Calculated properties

At the DFT-r2SCAN level, a Ga atom (bonded to 6 O; 3.69 Å from the defect) at an O vacancy (charge 0; the missing O was bonded to 3 Ga; nearest metals Ga at 1.5 Å, Ga at 1.7 Å, Ga at 2.3 Å, Ga at 3.1 Å and Zn at 3.1 Å) in amorphous In-Ga-Zn oxide (In:Ga:Zn = 1:4:1) (remark: not checked against measurements; a learned potential made the glass; with the core hole its sign may differ) shows an initial-state ΔBE(Ga 1s) vs. the Ga mean in the defect-free film of -0.45 eV and a change in the atom's initial-state Ga 1s binding energy on introducing the defect of 0.06 eV.
At the DFT-r2SCAN level, a Ga atom (bonded to 4 O; 3.60 Å from the defect) at interstitial H (charge -1; as H on metal; nearest metals Zn at 1.7 Å, Zn at 2.1 Å, Ga at 2.5 Å, In at 3.2 Å and Zn at 3.4 Å) in amorphous In-Ga-Zn-O (In:Ga:Zn = 1:3:2) (remark: not checked against measurements; a learned potential made the glass; usually not the lowest form at this charge; without the cell's charged background, about 0.2 eV higher per unit of positive charge; with the core hole its sign may differ) shows an initial-state ΔBE(Ga 1s) vs. the Ga mean in the defect-free film of 0.08 eV and a change in the atom's initial-state Ga 1s binding energy on introducing the defect of -0.06 eV.